Q: What does r²SCAN with semicore states give for an In atom (bonded to 5 O at 2.11 to 2.28 Å) in InGaZnO4 with an amorphous structure (defect-free quenched configuration #8) (remark: such values missed their lab check, which had only other elements; a learned potential made the glass)?
A: The quadrupole coupling C_Q of ¹¹⁵In is 262 MHz.

Q: What does r2SCAN give for an In atom (neighbours O at 2.15, 2.16, 2.17, 2.30 and 2.31 Å; H at 1.85 Å; nearest metal Ga at 3.12 Å; 1.85 Å from the defect) at an O vacancy holding two H (charge 0; as two H on metals; the missing O was bonded to 4 In; nearest metals In at 2.1 Å, In at 2.2 Å, In at 2.6 Å, In at 2.6 Å and In at 3.3 Å) in amorphous indium gallium zinc oxide with an atomic ratio of In:Ga:Zn = 4:2:3 (remark: such values missed their lab check, which had only other elements; a learned potential made the glass; the sign means little, as η is near 1)?
A: The quadrupole coupling C_Q of ¹¹⁵In is -224 MHz and the field-gradient asymmetry η is 0.95.